Relaxed structures from a DFT study of Si2H6 adsorbed on Ni/Si-terminated NiSi(111) precovered with 6.9 Cl per nm²

They can include metastable forms and reference structures, such as a clean host or a free molecule. Learned potentials proposed many of the starting structures, and made any amorphous part.

A slab (Cl8H6Ni42Si50), relaxed in rev-vdW-DF2 with the first 51 atoms held:
106
Lattice="12.2077 0 0 -3.6401 9.4845 0 0 0 27.5" pbc="T T F"
Si 10.925 0.632 6
Si 5.643 3.794 6
Si 0.36 6.955 6
Ni 10.224 2.833 6.214
Ni 4.942 5.995 6.214
Ni -0.341 9.156 6.214
Si 5.426 0.475 6.349
Si 0.144 3.637 6.349
Si 7.069 6.798 6.349
Si 1.746 1.488 6.425
Si 8.671 4.65 6.425
Si 3.389 7.811 6.425
Ni 3.874 2.291 6.56
Ni -1.409 5.453 6.56
Ni 5.516 8.614 6.56
Si 8.455 1.331 6.774
Si 3.172 4.492 6.774
Si -2.11 7.654 6.774
Ni 6.365 2.25 7.511
Ni 1.083 5.412 7.511
Ni 8.008 8.573 7.511
Ni -0.119 1.743 7.78
Ni 6.806 4.905 7.78
Ni 1.523 8.066 7.78
Si 9.998 2.662 8.517
Si 4.716 5.824 8.517
Si -0.567 8.985 8.517
Ni 2.372 1.702 8.731
Ni 9.297 4.863 8.731
Ni 4.015 8.025 8.731
Si 6.102 0.357 8.942
Si 4.499 2.505 8.866
Si 0.82 3.518 8.942
Si -0.783 5.667 8.866
Si 7.745 6.68 8.942
Si 6.142 8.828 8.866
Ni 8.229 1.16 9.077
Ni 2.947 4.321 9.077
Ni -2.336 7.483 9.077
Si 0.603 0.2 9.291
Si 7.528 3.361 9.291
Si 2.246 6.522 9.291
Ni 10.721 1.119 10.028
Ni 5.438 4.28 10.028
Ni 0.156 7.441 10.028
Ni 4.236 0.612 10.296
Ni -1.046 3.773 10.296
Ni 5.879 6.934 10.296
Si 2.147 1.531 11.033
Si 9.072 4.692 11.033
Si 3.789 7.854 11.033
Ni 1.437 3.751 11.202
Ni 8.374 6.933 11.213
Ni 6.697 0.581 11.284
Si 8.845 1.392 11.414
Si 5.153 2.397 11.397
Si 3.578 4.533 11.413
Si -0.135 5.556 11.428
Si -1.7 7.719 11.421
Si 6.792 8.728 11.399
Ni 2.027 6.306 11.503
Ni 0.388 0.044 11.564
Ni 7.313 3.213 11.584
Si -0.315 2.243 11.766
Si 6.636 5.415 11.754
Si 1.296 8.529 11.852
Ni 4.462 6.265 12.716
Ni 3.275 2.646 12.827
Ni 9.692 3.114 12.776
Ni -1.985 5.793 12.846
Ni 4.94 8.955 12.85
Ni -0.863 9.432 12.796
Si 1.276 3.522 13.549
Si 6.561 0.293 13.64
Ni 5.747 2.474 13.566
Ni 0.493 5.71 13.604
Si 8.229 6.678 13.551
Ni 7.385 8.84 13.568
Si 2.535 6.595 13.768
Ni -0.51 1.915 13.913
Ni 6.466 5.045 13.905
Si 0.871 0.066 13.991
Si 7.806 3.141 14.017
Si 4.294 4.283 14.079
Ni 1.116 8.301 14.127
Si 9.529 1.11 14.164
Si -1.059 7.427 14.165
Si 4.122 1.085 14.312
Si -1.074 4.172 14.282
Si 5.859 7.302 14.259
H 0.789 8.178 15.709
Cl 0.551 1.13 15.899
Cl 7.551 4.25 15.904
Cl 3.728 4.496 16.098
Cl 9.152 1.18 16.244
Cl -1.722 7.491 16.196
Cl 5.695 7.338 16.333
Cl 3.802 1.308 16.365
Cl -1.218 4.21 16.355
H 2.874 6.964 16.408
H 2.887 9.409 16.579
Si 2.052 8.179 16.654
H 0.32 6.519 18.708
Si 0.91 7.888 18.698
H -0.141 8.919 18.914
H 1.948 7.989 19.768

A slab (Cl8H6Ni42Si50), relaxed in rev-vdW-DF2 with the first 51 atoms held:
106
Lattice="12.2077 0 0 -3.6401 9.4845 0 0 0 27.5" pbc="T T F"
Si 10.925 0.632 6
Si 5.643 3.794 6
Si 0.36 6.955 6
Ni 10.224 2.833 6.214
Ni 4.942 5.995 6.214
Ni -0.341 9.156 6.214
Si 5.426 0.475 6.349
Si 0.144 3.637 6.349
Si 7.069 6.798 6.349
Si 1.746 1.488 6.425
Si 8.671 4.65 6.425
Si 3.389 7.811 6.425
Ni 3.874 2.291 6.56
Ni -1.409 5.453 6.56
Ni 5.516 8.614 6.56
Si 8.455 1.331 6.774
Si 3.172 4.492 6.774
Si -2.11 7.654 6.774
Ni 6.365 2.25 7.511
Ni 1.083 5.412 7.511
Ni 8.008 8.573 7.511
Ni -0.119 1.743 7.78
Ni 6.806 4.905 7.78
Ni 1.523 8.066 7.78
Si 9.998 2.662 8.517
Si 4.716 5.824 8.517
Si -0.567 8.985 8.517
Ni 2.372 1.702 8.731
Ni 9.297 4.863 8.731
Ni 4.015 8.025 8.731
Si 6.102 0.357 8.942
Si 4.499 2.505 8.866
Si 0.82 3.518 8.942
Si -0.783 5.667 8.866
Si 7.745 6.68 8.942
Si 6.142 8.828 8.866
Ni 8.229 1.16 9.077
Ni 2.947 4.321 9.077
Ni -2.336 7.483 9.077
Si 0.603 0.2 9.291
Si 7.528 3.361 9.291
Si 2.246 6.522 9.291
Ni 10.721 1.119 10.028
Ni 5.438 4.28 10.028
Ni 0.156 7.441 10.028
Ni 4.236 0.612 10.296
Ni -1.046 3.773 10.296
Ni 5.879 6.934 10.296
Si 2.147 1.531 11.033
Si 9.072 4.692 11.033
Si 3.789 7.854 11.033
Ni 1.437 3.751 11.201
Ni 8.374 6.933 11.213
Ni 6.697 0.581 11.284
Si 8.845 1.392 11.414
Si 5.153 2.397 11.397
Si 3.578 4.533 11.413
Si -0.135 5.556 11.428
Si -1.7 7.719 11.421
Si 6.792 8.728 11.399
Ni 2.027 6.306 11.503
Ni 0.388 0.044 11.564
Ni 7.314 3.213 11.584
Si -0.315 2.243 11.766
Si 6.636 5.415 11.754
Si 1.296 8.529 11.853
Ni 4.461 6.265 12.715
Ni 3.275 2.646 12.827
Ni 9.691 3.113 12.777
Ni -1.985 5.792 12.846
Ni 4.941 8.956 12.85
Ni -0.863 9.432 12.797
Si 1.276 3.522 13.549
Si 6.561 0.293 13.641
Ni 5.747 2.474 13.566
Ni 0.493 5.71 13.603
Si 8.228 6.677 13.551
Ni 7.386 8.839 13.568
Si 2.535 6.597 13.768
Ni -0.511 1.915 13.914
Ni 6.465 5.046 13.905
Si 0.87 0.068 13.991
Si 7.806 3.144 14.017
Si 4.294 4.283 14.078
Ni 1.116 8.302 14.128
Si 9.529 1.11 14.164
Si -1.058 7.427 14.164
Si 4.122 1.085 14.312
Si -1.074 4.173 14.282
Si 5.857 7.303 14.26
H 0.786 8.182 15.71
Cl 0.55 1.131 15.9
Cl 7.551 4.251 15.905
Cl 3.726 4.498 16.097
Cl 9.149 1.181 16.243
Cl -1.725 7.491 16.194
Cl 5.69 7.339 16.333
Cl 3.801 1.312 16.365
Cl -1.217 4.21 16.356
H 2.86 6.959 16.429
H 2.878 9.404 16.593
Si 2.039 8.177 16.667
H 0.276 6.532 18.708
Si 0.878 7.895 18.701
H -0.167 8.935 18.908
H 1.906 7.989 19.782

A slab (Cl8H6Ni42Si50), relaxed in rev-vdW-DF2 with the first 51 atoms held:
106
Lattice="12.2077 0 0 -3.6401 9.4845 0 0 0 27.5" pbc="T T F"
Si 10.925 0.632 6
Si 5.643 3.794 6
Si 0.36 6.955 6
Ni 10.224 2.833 6.214
Ni 4.942 5.995 6.214
Ni -0.341 9.156 6.214
Si 5.426 0.475 6.349
Si 0.144 3.637 6.349
Si 7.069 6.798 6.349
Si 1.746 1.488 6.425
Si 8.671 4.65 6.425
Si 3.389 7.811 6.425
Ni 3.874 2.291 6.56
Ni -1.409 5.453 6.56
Ni 5.516 8.614 6.56
Si 8.455 1.331 6.774
Si 3.172 4.492 6.774
Si -2.11 7.654 6.774
Ni 6.365 2.25 7.511
Ni 1.083 5.412 7.511
Ni 8.008 8.573 7.511
Ni -0.119 1.743 7.78
Ni 6.806 4.905 7.78
Ni 1.523 8.066 7.78
Si 9.998 2.662 8.517
Si 4.716 5.824 8.517
Si -0.567 8.985 8.517
Ni 2.372 1.702 8.731
Ni 9.297 4.863 8.731
Ni 4.015 8.025 8.731
Si 6.102 0.357 8.942
Si 4.499 2.505 8.866
Si 0.82 3.518 8.942
Si -0.783 5.667 8.866
Si 7.745 6.68 8.942
Si 6.142 8.828 8.866
Ni 8.229 1.16 9.077
Ni 2.947 4.321 9.077
Ni -2.336 7.483 9.077
Si 0.603 0.2 9.291
Si 7.528 3.361 9.291
Si 2.246 6.522 9.291
Ni 10.721 1.119 10.028
Ni 5.438 4.28 10.028
Ni 0.156 7.441 10.028
Ni 4.236 0.612 10.296
Ni -1.046 3.773 10.296
Ni 5.879 6.934 10.296
Si 2.147 1.531 11.033
Si 9.072 4.692 11.033
Si 3.789 7.854 11.033
Ni 6.734 0.611 11.209
Ni 8.362 6.911 11.2
Ni 1.411 3.741 11.289
Si 8.869 1.396 11.423
Si 5.153 2.405 11.399
Si 3.561 4.551 11.415
Si -0.129 5.558 11.395
Si -1.706 7.693 11.413
Si 6.793 8.718 11.431
Ni -3.254 9.47 11.506
Ni 7.316 3.204 11.562
Ni 2.032 6.375 11.582
Si 1.358 8.577 11.749
Si 6.61 5.404 11.769
Si -0.35 2.205 11.859
Ni -0.814 9.427 12.704
Ni 3.301 2.628 12.845
Ni 9.703 3.111 12.804
Ni -2.006 5.805 12.827
Ni 4.409 6.274 12.774
Ni 4.941 8.951 12.844
Si 6.59 0.358 13.547
Si 8.199 6.679 13.549
Ni 5.746 2.521 13.569
Si 1.281 3.45 13.646
Ni 0.468 5.638 13.56
Ni 7.426 8.874 13.607
Si 0.904 0.301 13.762
Ni 6.406 5.077 13.918
Ni 1.188 8.206 13.899
Si 7.796 3.24 13.993
Si 2.525 6.302 14.015
Ni -0.535 1.974 14.137
Si -0.983 7.45 14.063
Si 9.502 1.1 14.161
Si 4.24 4.264 14.169
Si 4.224 0.976 14.255
Si -1.148 4.247 14.317
Si 5.85 7.337 14.281
H -0.735 2.102 15.774
Cl 7.486 4.298 15.906
Cl 2.26 7.408 15.901
Cl -1.582 7.735 16.067
Cl 8.837 1.166 16.191
Cl 3.798 4.311 16.239
Cl 4.088 1.004 16.328
Cl -1.438 4.542 16.364
Cl 5.671 7.351 16.353
H 1.438 1.331 16.684
H 8.064 9.311 16.728
Si -0.036 1.231 16.859
Si -0.704 2.254 18.873
H 10.035 2.494 18.91
H 0.042 3.531 19.058
H -0.325 1.301 19.962

A slab (Cl8H6Ni42Si50), relaxed in rev-vdW-DF2 with the first 51 atoms held:
106
Lattice="12.2077 0 0 -3.6401 9.4845 0 0 0 27.5" pbc="T T F"
Si 10.925 0.632 6
Si 5.643 3.794 6
Si 0.36 6.955 6
Ni 10.224 2.833 6.214
Ni 4.942 5.995 6.214
Ni -0.341 9.156 6.214
Si 5.426 0.475 6.349
Si 0.144 3.637 6.349
Si 7.069 6.798 6.349
Si 1.746 1.488 6.425
Si 8.671 4.65 6.425
Si 3.389 7.811 6.425
Ni 3.874 2.291 6.56
Ni -1.409 5.453 6.56
Ni 5.516 8.614 6.56
Si 8.455 1.331 6.774
Si 3.172 4.492 6.774
Si -2.11 7.654 6.774
Ni 6.365 2.25 7.511
Ni 1.083 5.412 7.511
Ni 8.008 8.573 7.511
Ni -0.119 1.743 7.78
Ni 6.806 4.905 7.78
Ni 1.523 8.066 7.78
Si 9.998 2.662 8.517
Si 4.716 5.824 8.517
Si -0.567 8.985 8.517
Ni 2.372 1.702 8.731
Ni 9.297 4.863 8.731
Ni 4.015 8.025 8.731
Si 6.102 0.357 8.942
Si 4.499 2.505 8.866
Si 0.82 3.518 8.942
Si -0.783 5.667 8.866
Si 7.745 6.68 8.942
Si 6.142 8.828 8.866
Ni 8.229 1.16 9.077
Ni 2.947 4.321 9.077
Ni -2.336 7.483 9.077
Si 0.603 0.2 9.291
Si 7.528 3.361 9.291
Si 2.246 6.522 9.291
Ni 10.721 1.119 10.028
Ni 5.438 4.28 10.028
Ni 0.156 7.441 10.028
Ni 4.236 0.612 10.296
Ni -1.046 3.773 10.296
Ni 5.879 6.934 10.296
Si 2.147 1.531 11.033
Si 9.072 4.692 11.033
Si 3.789 7.854 11.033
Ni 6.731 0.586 11.19
Ni 1.423 3.749 11.218
Ni 8.319 6.889 11.283
Si 8.853 1.363 11.415
Si 3.562 4.512 11.39
Si -0.119 5.548 11.413
Si -1.736 7.658 11.416
Si 6.813 8.716 11.357
Si 5.181 2.378 11.532
Ni 0.399 0.033 11.614
Ni 7.326 3.153 11.608
Ni 2.032 6.363 11.61
Si -0.262 2.228 11.729
Si 1.339 8.563 11.744
Si 6.52 5.372 11.804
Ni -0.819 9.438 12.634
Ni 9.853 3.036 12.676
Ni 4.45 6.311 12.67
Ni 4.962 8.918 12.808
Ni 3.233 2.558 12.862
Ni -2.054 5.668 12.881
Si 6.564 0.253 13.501
Si 8.231 4.32 13.487
Ni 7.432 8.674 13.508
Ni 0.423 5.631 13.596
Ni 5.793 2.52 13.831
Ni -0.27 1.754 13.89
Si 4.131 4.332 13.884
Si -1.017 7.437 13.947
Ni 1.167 8.154 13.893
Si 9.716 1.061 13.955
Si 2.534 6.19 14.021
Si -2.67 9.2 14.026
Ni 6.243 5.113 14.093
Si 4.188 0.918 14.245
Si 1.561 3.62 14.171
Si 8.467 6.757 14.236
Si -0.932 3.974 14.268
Si 5.779 7.369 14.321
H 6.402 2.164 15.25
H 6.203 5.274 15.664
Cl 0.572 0.736 15.906
Cl 9.118 1.279 15.945
Si 6.599 3.677 15.89
Cl 2.216 7.234 15.912
H 8.073 3.708 16.115
Cl 3.946 0.81 16.322
Cl 1.984 3.638 16.275
Cl -1.359 4.121 16.293
Cl 8.734 6.655 16.339
Cl 5.387 7.59 16.362
Si 5.634 3.561 18.037
H 4.172 3.824 18.03
H 5.941 2.219 18.609
H 6.346 4.617 18.817

A slab (Cl8H6Ni42Si50), relaxed in rev-vdW-DF2 with the first 51 atoms held:
106
Lattice="12.2077 0 0 -3.6401 9.4845 0 0 0 27.5" pbc="T T F"
Si 10.925 0.632 6
Si 5.643 3.794 6
Si 0.36 6.955 6
Ni 10.224 2.833 6.214
Ni 4.942 5.995 6.214
Ni -0.341 9.156 6.214
Si 5.426 0.475 6.349
Si 0.144 3.637 6.349
Si 7.069 6.798 6.349
Si 1.746 1.488 6.425
Si 8.671 4.65 6.425
Si 3.389 7.811 6.425
Ni 3.874 2.291 6.56
Ni -1.409 5.453 6.56
Ni 5.516 8.614 6.56
Si 8.455 1.331 6.774
Si 3.172 4.492 6.774
Si -2.11 7.654 6.774
Ni 6.365 2.25 7.511
Ni 1.083 5.412 7.511
Ni 8.008 8.573 7.511
Ni -0.119 1.743 7.78
Ni 6.806 4.905 7.78
Ni 1.523 8.066 7.78
Si 9.998 2.662 8.517
Si 4.716 5.824 8.517
Si -0.567 8.985 8.517
Ni 2.372 1.702 8.731
Ni 9.297 4.863 8.731
Ni 4.015 8.025 8.731
Si 6.102 0.357 8.942
Si 4.499 2.505 8.866
Si 0.82 3.518 8.942
Si -0.783 5.667 8.866
Si 7.745 6.68 8.942
Si 6.142 8.828 8.866
Ni 8.229 1.16 9.077
Ni 2.947 4.321 9.077
Ni -2.336 7.483 9.077
Si 0.603 0.2 9.291
Si 7.528 3.361 9.291
Si 2.246 6.522 9.291
Ni 10.721 1.119 10.028
Ni 5.438 4.28 10.028
Ni 0.156 7.441 10.028
Ni 4.236 0.612 10.296
Ni -1.046 3.773 10.296
Ni 5.879 6.934 10.296
Si 2.147 1.531 11.033
Si 9.072 4.692 11.033
Si 3.789 7.854 11.033
Ni 6.734 0.584 11.168
Ni 1.44 3.777 11.226
Ni 8.318 6.886 11.297
Si 8.856 1.365 11.402
Si 3.581 4.538 11.386
Si -0.16 5.569 11.405
Si -1.752 7.67 11.417
Si 6.807 8.713 11.378
Si 5.207 2.381 11.507
Ni 0.392 0.04 11.613
Ni 7.336 3.156 11.618
Ni 2.027 6.378 11.619
Si -0.268 2.243 11.732
Si 1.334 8.572 11.74
Si 6.513 5.372 11.811
Ni 9.818 3.06 12.665
Ni 4.446 6.328 12.657
Ni -0.85 9.4 12.713
Ni 3.309 2.544 12.822
Ni 4.928 8.953 12.798
Ni -2.075 5.731 12.963
Si 6.565 0.333 13.488
Si 8.183 4.266 13.54
Ni 7.385 8.74 13.542
Si 1.315 3.423 13.567
Ni 0.438 5.6 13.55
Ni 5.768 2.579 13.834
Ni -0.417 1.779 13.879
Si 4.1 4.343 13.906
Ni 1.215 8.149 13.871
Si 9.604 1.102 13.997
Si 2.537 6.145 14.047
Si -2.727 9.276 14.024
Ni 6.24 5.174 14.099
Si 4.201 0.913 14.234
Si 8.357 6.751 14.225
Si -0.989 7.415 14.191
Si -0.996 4.031 14.293
Si 5.73 7.424 14.316
H 6.272 2.275 15.291
H 6.087 5.391 15.643
Cl 0.609 0.92 15.892
Cl 8.855 1.506 15.914
Cl 2.353 7.261 15.88
Si 5.98 3.769 15.977
Cl 3.971 0.958 16.315
Cl -1.246 4.062 16.346
Cl 8.449 6.486 16.323
Cl -0.86 7.452 16.287
Cl 5.418 7.799 16.344
H 2.801 3.813 16.715
H 7.218 3.695 16.815
Si 4.112 3.977 17.413
H 4.2 5.369 17.95
H 4.235 3.004 18.536

A slab (Cl8H6Ni42Si50), relaxed in rev-vdW-DF2 with the first 51 atoms held:
106
Lattice="12.2077 0 0 -3.6401 9.4845 0 0 0 27.5" pbc="T T F"
Si 10.925 0.632 6
Si 5.643 3.794 6
Si 0.36 6.955 6
Ni 10.224 2.833 6.214
Ni 4.942 5.995 6.214
Ni -0.341 9.156 6.214
Si 5.426 0.475 6.349
Si 0.144 3.637 6.349
Si 7.069 6.798 6.349
Si 1.746 1.488 6.425
Si 8.671 4.65 6.425
Si 3.389 7.811 6.425
Ni 3.874 2.291 6.56
Ni -1.409 5.453 6.56
Ni 5.516 8.614 6.56
Si 8.455 1.331 6.774
Si 3.172 4.492 6.774
Si -2.11 7.654 6.774
Ni 6.365 2.25 7.511
Ni 1.083 5.412 7.511
Ni 8.008 8.573 7.511
Ni -0.119 1.743 7.78
Ni 6.806 4.905 7.78
Ni 1.523 8.066 7.78
Si 9.998 2.662 8.517
Si 4.716 5.824 8.517
Si -0.567 8.985 8.517
Ni 2.372 1.702 8.731
Ni 9.297 4.863 8.731
Ni 4.015 8.025 8.731
Si 6.102 0.357 8.942
Si 4.499 2.505 8.866
Si 0.82 3.518 8.942
Si -0.783 5.667 8.866
Si 7.745 6.68 8.942
Si 6.142 8.828 8.866
Ni 8.229 1.16 9.077
Ni 2.947 4.321 9.077
Ni -2.336 7.483 9.077
Si 0.603 0.2 9.291
Si 7.528 3.361 9.291
Si 2.246 6.522 9.291
Ni 10.721 1.119 10.028
Ni 5.438 4.28 10.028
Ni 0.156 7.441 10.028
Ni 4.236 0.612 10.296
Ni -1.046 3.773 10.296
Ni 5.879 6.934 10.296
Si 2.147 1.531 11.033
Si 9.072 4.692 11.033
Si 3.789 7.854 11.033
Ni 6.716 0.602 11.239
Ni 1.439 3.761 11.231
Ni 8.367 6.916 11.219
Si 8.86 1.38 11.423
Si 5.155 2.405 11.396
Si 3.568 4.549 11.412
Si -0.135 5.562 11.402
Si -1.713 7.712 11.406
Si 6.808 8.719 11.415
Ni 0.386 0.056 11.591
Ni 7.32 3.22 11.613
Ni 2.026 6.37 11.581
Si -0.323 2.248 11.774
Si 6.604 5.406 11.769
Si 1.316 8.564 11.771
Ni 9.745 3.155 12.65
Ni -0.864 9.427 12.748
Ni 3.299 2.618 12.844
Ni -1.992 5.789 12.846
Ni 4.426 6.251 12.772
Ni 4.923 8.902 12.817
Si 6.561 0.279 13.585
Ni 5.755 2.463 13.561
Si 1.305 3.502 13.571
Ni 0.451 5.649 13.572
Si 8.242 6.704 13.574
Ni 7.351 8.844 13.612
Ni -0.498 1.87 13.933
Ni 6.518 4.994 13.921
Ni 1.144 8.169 13.918
Si 9.505 1.165 13.993
Si 2.53 6.271 14.001
Si -2.756 9.41 13.993
Si 7.864 2.944 14.068
Si 4.301 4.248 14.139
Si -1.051 7.415 14.175
Si 4.199 0.958 14.266
Si -1.093 4.126 14.257
Si 5.857 7.259 14.265
Cl 0.686 1.069 15.86
Cl 7.623 4.181 15.875
Cl 2.266 7.316 15.904
Cl 3.944 4.309 16.215
Cl -1.446 7.42 16.248
Cl 4.008 0.965 16.331
Cl -1.273 4.069 16.33
Cl 5.696 7.443 16.334
H 7.334 0.686 16.372
H 10.478 1.261 17.619
Si 7.328 0.848 17.865
H 6.663 2.146 18.183
H 2.879 9.22 18.447
Si 9.532 0.812 18.683
H 6.278 8.921 19.115
H 9.661 1.732 19.852

A slab (Cl8H6Ni42Si50), relaxed in rev-vdW-DF2 with the first 51 atoms held:
106
Lattice="12.2077 0 0 -3.6401 9.4845 0 0 0 30" pbc="T T F"
Si 10.925 0.632 6
Si 5.643 3.794 6
Si 0.36 6.955 6
Ni 10.224 2.833 6.214
Ni 4.942 5.995 6.214
Ni -0.341 9.156 6.214
Si 5.426 0.475 6.349
Si 0.144 3.637 6.349
Si 7.069 6.798 6.349
Si 1.746 1.488 6.425
Si 8.671 4.65 6.425
Si 3.389 7.811 6.425
Ni 3.874 2.291 6.56
Ni -1.409 5.453 6.56
Ni 5.516 8.614 6.56
Si 8.455 1.331 6.774
Si 3.172 4.492 6.774
Si -2.11 7.654 6.774
Ni 6.365 2.25 7.511
Ni 1.083 5.412 7.511
Ni 8.008 8.573 7.511
Ni -0.119 1.743 7.78
Ni 6.806 4.905 7.78
Ni 1.523 8.066 7.78
Si 9.998 2.662 8.517
Si 4.716 5.824 8.517
Si -0.567 8.985 8.517
Ni 2.372 1.702 8.731
Ni 9.297 4.863 8.731
Ni 4.015 8.025 8.731
Si 6.102 0.357 8.942
Si 4.499 2.505 8.866
Si 0.82 3.518 8.942
Si -0.783 5.667 8.866
Si 7.745 6.68 8.942
Si 6.142 8.828 8.866
Ni 8.229 1.16 9.077
Ni 2.947 4.321 9.077
Ni -2.336 7.483 9.077
Si 0.603 0.2 9.291
Si 7.528 3.361 9.291
Si 2.246 6.522 9.291
Ni 10.721 1.119 10.028
Ni 5.438 4.28 10.028
Ni 0.156 7.441 10.028
Ni 4.236 0.612 10.296
Ni -1.046 3.773 10.296
Ni 5.879 6.934 10.296
Si 2.147 1.531 11.033
Si 9.072 4.692 11.033
Si 3.789 7.854 11.033
Ni 1.439 3.746 11.187
Ni 8.366 6.929 11.229
Ni 6.704 0.59 11.275
Si 8.849 1.394 11.419
Si 5.158 2.398 11.399
Si 3.573 4.528 11.421
Si -1.704 7.702 11.421
Si 6.796 8.73 11.4
Si -0.122 5.555 11.459
Ni 2.038 6.322 11.537
Ni 0.39 0.05 11.585
Ni 7.32 3.21 11.574
Si -0.317 2.249 11.765
Si 6.622 5.407 11.764
Si 1.31 8.535 11.78
Ni 4.444 6.253 12.729
Ni 3.287 2.627 12.837
Ni 9.699 3.107 12.792
Ni 4.942 8.955 12.833
Ni -0.87 9.435 12.753
Ni -1.989 5.788 12.865
Si 1.292 3.538 13.536
Si 6.552 0.24 13.637
Ni 5.771 2.466 13.562
Ni 0.499 5.724 13.645
Si 8.218 6.67 13.572
Ni 7.373 8.821 13.583
Ni -0.472 1.888 13.911
Ni 6.45 5.056 13.924
Si 2.55 6.612 13.873
Si 7.814 3.176 14.019
Ni 1.081 8.258 13.956
Si -2.762 9.454 14.001
Si 4.29 4.252 14.096
Si 9.557 1.101 14.153
Si -1.06 7.419 14.207
Si 4.186 1.015 14.273
Si -1.058 4.156 14.288
Si 5.807 7.311 14.275
Cl 0.677 1.135 15.858
Cl 7.551 4.285 15.91
Cl 3.691 4.376 16.109
Cl 9.095 1.179 16.208
Cl 4.059 0.962 16.346
Cl 5.45 7.332 16.316
Cl -1.548 7.493 16.263
Cl -1.206 4.17 16.358
H 1.552 6.973 17.343
H 1.815 5.027 18.768
Si 1.752 6.522 18.758
H 3.062 7.059 19.24
H -1.309 6.705 19.585
Si -0.021 7.253 20.108
H -0.103 8.744 20.109
H 0.162 6.782 21.513

A slab (Cl8H6Ni42Si50), relaxed in rev-vdW-DF2 with the first 51 atoms held:
106
Lattice="12.2077 0 0 -3.6401 9.4845 0 0 0 30" pbc="T T F"
Si 10.925 0.632 6
Si 5.643 3.794 6
Si 0.36 6.955 6
Ni 10.224 2.833 6.214
Ni 4.942 5.995 6.214
Ni -0.341 9.156 6.214
Si 5.426 0.475 6.349
Si 0.144 3.637 6.349
Si 7.069 6.798 6.349
Si 1.746 1.488 6.425
Si 8.671 4.65 6.425
Si 3.389 7.811 6.425
Ni 3.874 2.291 6.56
Ni -1.409 5.453 6.56
Ni 5.516 8.614 6.56
Si 8.455 1.331 6.774
Si 3.172 4.492 6.774
Si -2.11 7.654 6.774
Ni 6.365 2.25 7.511
Ni 1.083 5.412 7.511
Ni 8.008 8.573 7.511
Ni -0.119 1.743 7.78
Ni 6.806 4.905 7.78
Ni 1.523 8.066 7.78
Si 9.998 2.662 8.517
Si 4.716 5.824 8.517
Si -0.567 8.985 8.517
Ni 2.372 1.702 8.731
Ni 9.297 4.863 8.731
Ni 4.015 8.025 8.731
Si 6.102 0.357 8.942
Si 4.499 2.505 8.866
Si 0.82 3.518 8.942
Si -0.783 5.667 8.866
Si 7.745 6.68 8.942
Si 6.142 8.828 8.866
Ni 8.229 1.16 9.077
Ni 2.947 4.321 9.077
Ni -2.336 7.483 9.077
Si 0.603 0.2 9.291
Si 7.528 3.361 9.291
Si 2.246 6.522 9.291
Ni 10.721 1.119 10.028
Ni 5.438 4.28 10.028
Ni 0.156 7.441 10.028
Ni 4.236 0.612 10.296
Ni -1.046 3.773 10.296
Ni 5.879 6.934 10.296
Si 2.147 1.531 11.033
Si 9.072 4.692 11.033
Si 3.789 7.854 11.033
Ni 6.726 0.607 11.227
Ni 8.365 6.91 11.182
Ni 1.422 3.752 11.267
Si 8.862 1.379 11.418
Si 5.154 2.408 11.4
Si 3.566 4.552 11.413
Si -0.126 5.56 11.394
Si -1.711 7.693 11.414
Ni 0.397 0.003 11.536
Si 6.805 8.716 11.458
Ni 7.317 3.212 11.592
Ni 2.038 6.372 11.582
Si -0.328 2.215 11.779
Si 6.612 5.412 11.762
Si 1.342 8.571 11.76
Ni 9.707 3.113 12.743
Ni -0.826 9.415 12.725
Ni 3.304 2.63 12.837
Ni -1.994 5.792 12.839
Ni 4.432 6.271 12.767
Ni 4.945 8.95 12.867
Si 8.224 6.706 13.531
Si 6.584 0.349 13.57
Ni 5.726 2.5 13.584
Si 1.28 3.413 13.631
Ni 0.477 5.63 13.555
Ni 7.429 8.885 13.644
Si 0.916 0.27 13.877
Ni 6.458 5.039 13.903
Ni 1.186 8.197 13.919
Ni -0.546 1.932 13.954
Si 7.806 3.094 13.999
Si 2.537 6.271 14.013
Si -0.993 7.421 14.099
Si 9.513 1.097 14.215
Si 4.265 4.264 14.173
Si 4.18 0.974 14.273
Si -1.092 4.17 14.271
Si 5.878 7.307 14.276
Cl 7.62 4.284 15.837
Cl 2.27 7.401 15.89
Cl -1.586 7.556 16.114
Cl 3.86 4.302 16.239
Cl 3.844 0.991 16.319
Cl 9.069 1.156 16.279
Cl -1.218 4.134 16.345
Cl 5.71 7.321 16.342
H 0.571 0.792 17.751
H 1.181 2.901 18.772
Si 0.534 1.579 19.023
H 11.313 1.812 19.392
H 3.089 0.232 20.363
Si 1.657 0.434 20.735
H -2.604 8.58 20.965
H 1.602 1.209 22.009
